Calculated properties

tetragonal GeSi3 (P-4m2), Ge-site Mg, alloy with an ordered atomic arrangement
functional: r²SCAN
remark: may be far off, from a poor partition
magnesium Bader net charge at a total defect charge of -1: 1.51 e
magnesium Bader net charge at a total defect charge of -2: 1.53 e

B-Ta2O5 (C2/c), interstitial Mg
functional: r²SCAN
magnesium Bader net charge at a total defect charge of +2: 1.75 e

alpha-silicon nitride, interstitial Mg atom
functional: r²SCAN
magnesium Bader net charge at a total defect charge of +2: 1.75 e
magnesium Bader net charge at a total defect charge of 0: 1.73 e

gallium arsenide (GaAs), interstitial Mg atom
functional: r²SCAN
magnesium Bader net charge at a total defect charge of +2: 1.64 e

clean (10-10) surface of InN, neutral Mg atom on In's site, cell cross-section 1.61 nm² parallel to the surface
functional: r²SCAN+rVV10
Bader charge of the Mg atom (in the top atomic layer): 1.69 e
Bader charge of the Mg atom (in the second atomic layer): 1.70 e
Bader charge of the Mg atom (in the third atomic layer): 1.70 e
Bader charge of the Mg atom (in the fourth atomic layer): 1.70 e
Bader charge of the Mg atom (in the sixth atomic layer): 1.70 e

2H-tungsten diselenide, interstitial Mg atom
functional: r²SCAN+rVV10
magnesium Bader net charge at a total defect charge of +2: 1.67 e
magnesium Bader net charge at a total defect charge of +1: 1.62 e
magnesium Bader net charge at a total defect charge of 0: 1.58 e

MgF2 surface with (110) orientation, top Mg atom (originally bonded to 5 F) carrying 2 hfac (the surface has 2 F fewer), simulation cell with a 1.58 nm² cross-section parallel to the surface
functional: r²SCAN+rVV10
remark: a state may be metastable
atoms-in-molecules (AIM) Bader charge of Mg: 1.80 e
total net charge on the ligands (Bader): -1.81 e
distance the Mg atom is displaced outwards: 0.27 Å
shortest surface bond of the Mg atom: 1.92 Å
CN of Mg to the surface (remaining bonds, excluding ligands): 4

MgCl2(10-14), top Mg atom (originally bonded to 5 Cl) carrying 1 Me2amd (the surface has 1 Cl fewer; Me2amd = N,N'-dimethylacetamidinate), 1.56 nm² cell
functional: r²SCAN+rVV10
atoms-in-molecules (AIM) Bader charge of Mg: 1.74 e
total net charge on the ligands (Bader): -0.83 e
distance the Mg atom is displaced outwards: 0.41 Å
shortest surface bond of the Mg atom: 2.48 Å
CN of Mg to the surface (remaining bonds, excluding ligands): 4

rhombohedral antimony telluride (R-3m), interstitial Mg atom
functional: r²SCAN+rVV10
magnesium Bader net charge at a total defect charge of +2: 1.62 e

cubic BAs (F-43m), Mg on B's site
functional: r²SCAN
remark: this charge state isn't settled
magnesium Bader net charge at a total defect charge of 0: 1.56 e

MgO (100) surface, no adsorbates, top Mg atom (originally bonded to 5 O) carrying 1 hfac (the surface has 1 H on its O atoms), simulation cell with a 1.41 nm² cross-section parallel to the surface
functional: r²SCAN+rVV10
atoms-in-molecules (AIM) Bader charge of Mg: 1.75 e
total net charge on the ligands (Bader): -1.05 e
distance the Mg atom is displaced outwards: 0.11 Å
shortest surface bond of the Mg atom: 2.02 Å
CN of Mg to the surface (remaining bonds, excluding ligands): 5

α-As2Te3 (C2/m), Mg on As's site, on the 4i site with 6 Te neighbours at a mean 2.88 Å
functional: r²SCAN+rVV10
magnesium Bader net charge at a total defect charge of -1: 1.62 e

monoclinic HZO (HfZrO4) (P21), Hf-site Mg, alloy with an ordered atomic arrangement
functional: r²SCAN
magnesium Bader net charge at a total defect charge of +2: 1.77 e
magnesium Bader net charge at a total defect charge of 0: 1.77 e
magnesium Bader net charge at a total defect charge of -2: 1.78 e

greenockite (cadmium sulfide), interstitial Mg atom
functional: r²SCAN+rVV10
magnesium Bader net charge at a total defect charge of +2: 1.71 e

Dy2O3 (Ia-3), Mg on Dy's site, on the 8a site with 6 O neighbours at a mean 2.28 Å
functional: r²SCAN
magnesium Bader net charge at a total defect charge of +1: 1.76 e
magnesium Bader net charge at a total defect charge of -1: 1.77 e

clean (11-20) surface of GaN, neutral Mg atom on Ga's site, cell cross-section 1.14 nm² parallel to the surface
functional: r²SCAN+rVV10
Bader charge of the Mg atom (in the top atomic layer): 1.70 e
Bader charge of the Mg atom (in the second atomic layer): 1.70 e
Bader charge of the Mg atom (in the third atomic layer): 1.69 e
Bader charge of the Mg atom (in the fourth atomic layer): 1.69 e
Bader charge of the Mg atom (in the fifth atomic layer): 1.69 e

zinc-blende BP (F-43m), Mg on B's site
functional: r²SCAN
magnesium Bader net charge at a total defect charge of 0: 1.57 e
magnesium Bader net charge at a total defect charge of -1: 1.58 e

beta-Ga2O3 (C2/m), interstitial Mg
functional: r²SCAN
magnesium Bader net charge at a total defect charge of +2: 1.74 e

ferroelectric lithium niobate, Li-site Mg
functional: r²SCAN
magnesium Bader net charge at a total defect charge of +1: 1.76 e

cuprite cuprous oxide, Cu-site Mg
functional: r²SCAN
magnesium Bader net charge at a total defect charge of +1: 1.70 e

clean (10-10) surface of AlN, reaction Mg (adatom) + Al (top layer) → Mg (top layer) + Al (adatom) (incorporation of an adatom), cell cross-section 1.23 nm² parallel to the surface
functional: r²SCAN+rVV10
Bader charge of the Mg atom (as an adatom): 0.95 e
Bader charge of the Mg atom (in the top layer): 1.70 e

α-tellurium dioxide, Te-site Mg
functional: r²SCAN
magnesium Bader net charge at a total defect charge of 0: 1.78 e
magnesium Bader net charge at a total defect charge of -2: 1.77 e

B-niobium pentoxide (C2/c), Nb-site Mg
functional: r²SCAN
magnesium Bader net charge at a total defect charge of -1: 1.77 e
magnesium Bader net charge at a total defect charge of -3: 1.77 e

bixbyite indium oxide (Ia-3), In-site Mg, at the 24d position, 6 × O at ⟨d⟩ = 2.19 Å
functional: r²SCAN
remark: this charge state isn't settled
magnesium Bader net charge at a total defect charge of +1: 1.76 e
magnesium Bader net charge at a total defect charge of -1: 1.76 e